{"compound": "a-InZnO (In:Zn = 1:1)", "system": "In atom (neighbours O at 2.11, 2.21, 2.22, 2.51 and 2.60 Å; nearest metal Zn at 3.08 Å; 1.88 Å from the defect) with the most spin in its sphere at an O vacancy (charge +1; the missing O was bonded to 4 In; nearest metals In at 1.9 Å, In at 2.2 Å, In at 2.7 Å, In at 2.7 Å and Zn at 3.1 Å)", "method": "HSE06 on r2SCAN geometries", "remark": "not checked against measurements; a learned potential made the glass; it may ionize in a larger cell; this method's Ga and In couplings were 30 to 70% too small in two measured radicals; the isotropic part lacks core polarization; this form is never the stable one in HSE06", "¹¹⁵In Fermi contact hyperfine coupling [MHz]": 3975, "A_min(¹¹⁵In) (hyperfine principal value of smallest magnitude) [MHz]": 3914, "¹¹⁵In hyperfine coupling tensor principal component (intermediate in magnitude) [MHz]": 3917, "¹¹⁵In hyperfine coupling tensor principal component (largest in magnitude) [MHz]": 4093}
{"compound": "gaseous NbMe5", "system": "name: pentamethylniobium", "method": "binary-encounter-Bethe (BEB) theory on Hartree-Fock orbitals with an ωB97M-V threshold", "remark": "not checked against measurements; Hartree-Fock's electronic state may differ from DFT's", "k_ion (Maxwellian electrons, kBT = 2 eV) [m³/s]": 6.2e-16, "k_ion (Maxwellian electrons, kBT = 3 eV) [m³/s]": 4.7e-15, "k_ion (Maxwellian electrons, kBT = 5 eV) [m³/s]": 2.9e-14, "k_ion (Maxwellian electrons, kBT = 10 eV) [m³/s]": 1.5e-13}
{"compound": "the gas-phase dissociation Co(NH2)2 → Co(NH2) + NH2", "method": "PBE0-D3(BJ)//ωB97X-D3(BJ)", "remark": "not checked against measurements", "D_0 [eV]": 3.54}
{"compound": "Mo self-diffusion along the Σ7 (321)[-111] symmetric tilt grain boundary in bcc Mo", "method": "r²SCAN", "remark": "this method missed its lab check", "Em of the Mo vacancy along [-111] [eV]": 1.20, "Em of the Mo vacancy along [1-45] [eV]": 1.63, "Mo self-interstitial migration energy along [-111] [eV]": 0.54, "Mo self-interstitial migration energy along [1-45] [eV]": 2.01}
{"compound": "an adlayer of AlCl on Al/Ir-terminated IrAl(110)", "system": "1.02 nm² cell", "method": "r2SCAN+rVV10//rev-vdW-DF2", "remark": "not checked against measurements", "average E_ads at 1.0 adsorbates/nm², negative for exothermic adsorption [eV]": -3.93, "average E_ads at 2.9 adsorbates/nm², negative for exothermic adsorption [eV]": -3.90, "average E_ads at 3.9 adsorbates/nm², negative for exothermic adsorption [eV]": -3.91, "average E_ads at 4.9 adsorbates/nm², negative for exothermic adsorption [eV]": -3.88, "average E_ads at 5.9 adsorbates/nm², negative for exothermic adsorption [eV]": -3.85, "average E_ads at 6.8 adsorbates/nm², negative for exothermic adsorption [eV]": -3.78}
{"compound": "gas-phase reaction BH2(iBu) → BH + isobutane", "method": "ωB97M(2)//PBE0-D3(BJ)", "remark": "not checked against measurements", "ΔH^‡(298 K), single step [kJ mol⁻¹]": 395.4}
{"compound": "H2S on Si0.5Ge0.5(100) with Si–OH and Ge–H on every dimer, arranged on alternate sides of the row", "system": "associative (non-dissociative) adsorption at 0.82 nm⁻²", "method": "ωB97M-V//r2SCAN+rVV10", "remark": "not checked against measurements; one random arrangement of the alloy", "adsorption energy E_ads (negative = exothermic) [eV]": -0.40}
{"compound": "the gas-phase dissociative electron attachment e⁻ + GeH2(GeH3) → GeH(GeH3)⁻ + H", "method": "r2SCAN-D4//ωB97X-D3(BJ)", "remark": "not checked against measurements", "0 K thermochemical threshold energy [eV]": 0.84}
{"compound": "AlCl3 adsorbate on the clean (100) surface of copper", "system": "associative (non-dissociative) adsorption at 0.99 nm⁻²", "method": "r2SCAN+rVV10", "remark": "this method missed its lab check", "adsorption energy with respect to 1/2 Al2Cl6(g) [eV]": -1.19}
{"compound": "Ru2B3", "space_group": "P63/mmc, #194", "system": "structure optimized with r2SCAN", "method": "LAK + Boltzmann transport with a constant relaxation time", "remark": "the same calculation in r2SCAN missed its lab check on Hall coefficients for a constant mean free path; a component's sign depends on the scattering that is assumed", "low-field ordinary Hall constant at 295 K for a field applied along the a direction (positive if hole-like) [×10⁻¹⁰ m³/C]": 3.50, "ordinary Hall coefficient R0 in the low-field limit (T = 295 K, H ∥ c, negative for electrons) [×10⁻¹⁰ m³/C]": 0.666, "direction-averaged initial slope dρ_H/dB of the ordinary Hall resistivity at 295 K (negative if electron-like) [×10⁻¹⁰ m³/C]": 2.56}
{"compound": "beta-trisilicon tetranitride", "system": "Ge_{Si}–H_{i} complex, charge -1, Cs symmetry, local vibrational mode: the 2nd highest of 2, a bend or wag of H across its bond to N", "method": "r²SCAN", "remark": "may lie within the host's longitudinal optical band", "isotopic shift in harmonic frequency on replacing ¹⁴N with ¹⁵N at a site 1.01 Å from the defect's H [cm-1]": -15.0}
{"compound": "fluorinated β-Ga2O3(010), θ(F) = 11.6 nm⁻²", "system": "ligand transfer F* + Zn(C2H5)2 → C2H5* + ZnF(C2H5), which hands C2H5 to a top Ga atom (originally bonded to 3 F and 2 O), surface unit cell of 1.37 nm²", "method": "r2SCAN+rVV10", "remark": "the product has a lower form; the surface is metastable, as it has a lower form", "zero-point energy correction to the reaction energy, from separated reactants to separated products [eV]": 0.03}
{"compound": "bare Ru(0001) slab", "system": "reaction [C2H3O2]* + HfCp2Cl2 → Cl* + [C2H3O2]Hf(C5H5)2Cl* (HfCp2Cl2 = dichlorobis(cyclopentadienyl)hafnium) at a full inhibitor layer of acetic acid (bound by AcOH → C2H3O2* + ½ H2; 7.6 per nm²), less one molecule per cell,, cell footprint 1.57 nm², gas pressure set to 10 Pa", "method": "transition-state theory on optB88-vdW//r2SCAN+rVV10", "remark": "not checked against measurements; from a constrained structure, not a true saddle; with estimated vibrations", "log10 of the net rate per site in s⁻¹ at 150 °C, ignoring competing reactions": -18.2, "log10 of the net rate per site in s⁻¹ at 250 °C, ignoring competing reactions": -15.2, "log10 of the net rate per site in s⁻¹ at 350 °C, ignoring competing reactions": -13.1}
{"compound": "polar Pca2₁ phase of HfO2 with 3.12 cat.% Mg and compensating vacancies on 1.56% of O sites", "system": "film orientation (111), 0% biaxial strain, Hf31MgO63 simulation cell, one quasi-random structure", "method": "r2SCAN+rVV10", "remark": "not checked against measurements", "a-axis length [Å]": 5.225, "b-axis length [Å]": 5.021, "lattice parameter c [Å]": 5.052}
{"compound": "Si2N2O", "space_group": "Cmc21", "system": "F on O's site, charge +1, atom: Si with 3 N at 1.68 to 1.69 Å and 1 F at 1.79 Å, 1.8 Å from the defect", "method": "r2SCAN ΔSCF", "remark": "such values missed their lab check; the frozen core may make Si's shifts 10 to 20% too large", "ΔEB(Si 2p) relative to the perfect crystal [eV]": 1.47, "initial-state component of the silicon 2p XPS chemical shift, referenced to the defect-free host [eV]": 1.52, "final-state relaxation contribution to the Si 2p BE shift from the perfect-lattice value [eV]": -0.05}
{"compound": "amorphous form of InGaZnO4", "system": "O atom (of a hydroxyl; neighbours Zn at 2.02 Å (which has 5 O), Zn at 2.08 Å (4 O), In at 2.39 Å (6 O); H at 0.979 Å; 0.98 Å from the defect) at interstitial H (charge +1; as a hydroxyl; nearest metals Zn at 2.4 Å, Zn at 2.5 Å, Zn at 2.5 Å, In at 2.7 Å and Ga at 2.9 Å)", "method": "LAK ΔSCF on r2SCAN geometries", "remark": "a learned potential made the glass; without the cell's charged background, about 0.2 eV higher per unit of positive charge", "O 1s XPS binding energy shift vs. the mean over O atoms in the defect-free film [eV]": 1.25}
{"compound": "amorphous In-Ga-Zn-O (In:Ga:Zn = 1:1:4)", "system": "In atom (with a share of the trapped electrons; neighbours O at 2.08, 2.13 and 2.14 Å; nearest metal In at 2.66 Å; 4.4 Å from the defect) at interstitial H (charge -1; as a hydroxyl; nearest metals Zn at 2.2 Å, Zn at 2.3 Å, In at 2.5 Å, Zn at 2.7 Å and Zn at 2.9 Å)", "method": "r²SCAN", "remark": "such values missed their lab check, which had only other elements; a learned potential made the glass; metals trap two of the electrons, and in HSE06 such forms are almost never as stable as charge +1; includes a lasting rearrangement of the glass", "QCC C_Q for In-115 [MHz]": -408, "electric field gradient asymmetry parameter": 0.24}
{"compound": "gaseous TaH2F2", "system": "name: difluorodihydridotantalum", "method": "B2GP-PLYP-D3(BJ)//ωB97X-D3(BJ)", "remark": "not checked against measurements; a ground state's spin is unsure", "EA_adiab [eV]": 0.69, "anion vertical electron detachment energy (VEDE) [eV]": 1.30}
{"compound": "amorphous SiO2 with 4.1 Si-CH3 per nm²", "system": "surface C atom (bonded to 3 H, and to C of the adsorbate; 1.2 Å below the adsorbate-free surface's top heavy atom) beside reacted tBuCOOH (turned into C6H13O2 (with CH3 from the slab, on Si)), coverage 0.69 per nm²", "method": "r2SCAN on r2SCAN+rVV10 geometries", "remark": "one small patch, and a learned potential made the glass; other products may be lower", "Bader atomic charge q(C) in the electronic ground state [e]": -0.03, "Bader atomic charge q(C) in the core-hole final state, hole charge counted [e]": -1.14}
{"compound": "amorphous In-Ga-Zn-O (In:Ga:Zn = 2:1:2)", "system": "O atom (bonded to 1 In, 1 Ga and 1 Zn; 3.26 Å from the defect) at an O vacancy holding one H (charge +1; as H on metal; the missing O was bonded to 2 In, 1 Ga and 1 Zn; nearest metals Zn at 1.9 Å, In at 2.2 Å, Ga at 2.4 Å, In at 2.6 Å and Zn at 3.1 Å)", "method": "HSE06 on r2SCAN geometries", "remark": "such values missed their lab check; a learned potential made the glass", "¹⁷O quadrupolar coupling constant C_Q [MHz]": 3.51}
{"compound": "monoclinic hafnium(IV) oxide", "system": "Pb_{Hf} defect, charge -2, atom: Hf with 7 O at 1.95 to 2.26 Å, 4.0 Å from the defect", "method": "r²SCAN", "ground-state q_Bader(Hf) [e]": 2.62, "Bader charge difference Δq of Hf (defective minus pristine crystal) [e]": -0.03}
{"compound": "GaN", "space_group": "P63mc", "system": "ordered alloy with Al on 1 of 2 Ga sites, wurtzite structure, neutral GaAlN2 cell of symmetry P3m1, Al fills whole (0001) planes, in tension along [0001], other stresses relaxed", "method": "PBEsol", "σ_true at 15% tensile strain [GPa]": 37.1, "σ_true at 16.2% tensile strain [GPa]": 36.6, "σ_true at 17.5% tensile strain [GPa]": 35.2}
{"compound": "isolated neutral Cl–Sb atom pair", "system": "energies in the center-of-mass system, collision at zero impact parameter, lowest state found", "method": "scalar-relativistic LDA", "remark": "not checked against measurements", "distance of closest approach at 1 eV [Å]": 1.780, "distance of closest approach at 3 eV [Å]": 1.717, "distance of closest approach at 10 eV [Å]": 1.576, "distance of closest approach at 30 eV [Å]": 1.374, "distance of closest approach at 100 eV [Å]": 1.089, "distance of closest approach at 300 eV [Å]": 0.824}
{"compound": "isolated neutral In–Pt atom pair", "system": "energies in the center-of-mass system, collision at zero impact parameter, lowest state found", "method": "scalar-relativistic LDA", "remark": "not checked against measurements", "distance of closest approach at 300 eV [Å]": 0.999, "distance of closest approach at 1000 eV [Å]": 0.751, "distance of closest approach at 3000 eV [Å]": 0.554}
{"compound": "gas-phase dissociative electron attachment e⁻ + Al(iBu)Cl2 → AlCl2⁻ + iBu", "method": "ωB97M-V//ωB97X-D3(BJ)", "remark": "not checked against measurements", "0 K thermochemical threshold energy [eV]": 1.09}
{"compound": "iridium", "space_group": "Fm-3m, #225", "system": "isolated [110] nanowire with a diameter of 1.69 nm, made, 43 atoms in one repeat length", "method": "RPBE on rescaled r2SCAN geometries", "remark": "not checked against measurements", "energy per atom relative to the bulk crystal at 0 K [eV/atom]": 0.522, "surface excess energy based on nominal area at 0 K [J m-2]": 2.43}
{"compound": "hafnium(III) nitride", "space_group": "Fm-3m, #225", "system": "W diffusing interstitially", "method": "RPBE on r2SCAN geometries", "remark": "not checked against measurements", "barrier to long-range 3D migration [eV]": 1.66, "formation energy of the highest transition state for W migration, referenced to bulk W [eV]": 12.65}
{"compound": "an extra Al atom in amorphous SiOₓ with x = 1.5", "system": "mean over cells' lowest sites", "method": "r2SCAN+rVV10 on r2SCAN geometries", "remark": "not checked against measurements; the glass is a bond-switching model; inside a band", "transition level (3+/+) above Ev [eV]": -0.39}
{"compound": "a-InZnO (In:Zn = 1:2)", "system": "In atom (bonded to 4 O at 2.03 to 2.15 Å), non-defective cell, melt-quench realization 2", "method": "r²SCAN", "remark": "such values missed their lab check, which had only other elements; a learned potential made the glass", "QCC C_Q for In-115 [MHz]": 216, "electric field gradient asymmetry parameter": 0.77}
{"compound": "the transition state for diffusion of O into the Al/Rh-terminated RhAl(110) surface", "system": "the most weakly bound atom of an adsorbed layer of 5.3 O atoms/nm² (4 per cell), with the others left on the surface, between its most stable site up to 2.15 Å deep and that 2.15 to 4.3 Å deep", "method": "rev-vdW-DF2", "O local-mode frequency, lower of two normal to the migration path, host frozen [cm-1]": 367, "O vibrational frequency (higher of two transverse modes, frozen lattice) [cm-1]": 749}
{"compound": "amorphous In-Ga-Zn-O (In:Ga:Zn = 3:1:1)", "system": "interstitial H (charge 0; as H on metal; nearest metals Zn at 1.7 Å, Zn at 2.0 Å, In at 2.9 Å, In at 3.0 Å and In at 3.2 Å)", "method": "LAK on r2SCAN geometries", "remark": "not checked against measurements; a learned potential made the glass; the structure isn't a minimum in HSE06; this form is never the stable one in HSE06", "rms width of the whole ESR spectrum from In, Ga and H hyperfine coupling [mT]": 20.1, "square root of the second central moment of the full EPR spectrum due to In, Ga and H hyperfine interactions without the nucleus contributing most [mT]": 11.2, "spin delocalization (participation ratio, fraction of the ~170-atom cell)": 0.036}
{"compound": "hydrolysis of the Al–O bond in the Al2O3 cluster model Al(OH)F(H2O)-OAl(OH)2(H2O) by H2O in aqueous solution", "system": "microsolvated by 3 additional waters, hydrolysis in pure water", "method": "LC-ωPBE-D3(BJ)/SMD//B3LYP-D4", "remark": "this method missed its lab check; the metal has fewer neighbors than in many solids, so may react far more easily than its film; the metal may hold too few waters; ωB97M-V's barriers on metals are below measured ones; forms with a further bridge, which can be much lower, were left out", "Gibbs free energy barrier at 25 °C (largest rise from the reactants or any preceding minimum) [kJ mol⁻¹]": 36.0, "log10 of the reaction rate per bond in 1/s from the Eyring equation for pure water at 25 °C": 6.5}